[hybrid DFT (HSE06)] V_O defect in the interface region of a-HfO2 on a-Al2O3, 0.5 Å deep in the a-HfO2 layer measured from interface 2, bonded to 1 Al and 3 Hf (remark: one site in one model; shallow levels aren't counted; a lower structure may be missing): stable charge state at the VBM of amorphous HfO2 = 2 e, defect charge state with the Fermi level at the conduction band edge of amorphous HfO2 = -2 e
[HSE06 on r2SCAN+rVV10 geometries] Hf0.5Zr0.5O2:(Lu,Ta) in the polar Pca2₁ phase, on 6.25% and 6.25% of cation sites respectively, stress-free, single Hf14Zr14Lu2Ta2O64 special quasirandom structure, lowest-barrier path found without constraints for polarization reversal in 32 formula units: theoretical E_gap (at the transition state) = 5.50 eV
[PBE0-D3(BJ)//ωB97X-D3(BJ)] gaseous Ta(OMe)⁻, quartet, anion of: methoxotantalum (remark: the doublet is spin-contaminated, so the true gap may differ much): electronic spin-state splitting E_doublet − E_quartet = 0.32 eV
[optB88-vdW//rev-vdW-DF2] the reaction SiHOC(CF3)(CHC(CF3)(O))* → SiOC(CF3)(CHC(CF3)(O))* + H* on Rh(111) (remark: the same calculation in rev-vdW-DF2 missed its lab check): activation energy from the adsorbed reactant = 0.23 eV